Compound & Space group & Theory & V/N [Å3/atom] \\
\hline
ordered Mg2PbSe2.5S0.5 & C2/m & DFT-HSE06 & 22.8 \\